| Crystal | Space group | Case | Method | Remark | Volume of migration, defined as +∂E_m/∂p [Å^3] | ∂E_m/∂ε_biax in the (001) plane, tensile strain positive [meV/%] | Minimum strain derivative of the migration barrier over orientations, uniaxial stress along [110] (tensile strain positive) [meV/%] | Maximum strain derivative of the migration barrier over orientations, uniaxial stress along [110] (tensile strain positive) [meV/%] |
|---|---|---|---|---|---|---|---|---|
| diamond cubic Si | Fd-3m | Ag migration by the interstitial mechanism, path: the lowest for long-range travel, charge +1 | HSE06 | the same calculation in r2SCAN missed its lab check | 3.4 | -26 | -31 | 7 |